Al8SbAs7 (F-43m), interstitial Ni, an ordered alloy
functional: HSE06
d_min(Ni–As), q = +1: 2.35 Å
d_min(Ni–As), q = 0: 2.40 Å